Computed values

BaTl2S2 (R-3m) by r2SCAN+rVV10 => lattice parameter along the a axis 4.388 Å, lattice parameter c 27.80 Å
Al6 Co1 Cu2 Ni3 (Amm2), Si substituting for Al (Si_Al) (next to 6 Al, 2 Cu and 6 Ni), 1 out of 12 by r²SCAN => energy of substitution 0.60 eV
As1 H2 In1 O5 (P-1), Cd substituting for In (Cd_In), 1 out of 4 by HSE06 => energy of substitution 3.39 eV
Ba2 Cl1 H2 I1 O2 (P3m1) by r²SCAN => lattice parameter along the a axis 4.486 Å, lattice parameter c 11.10 Å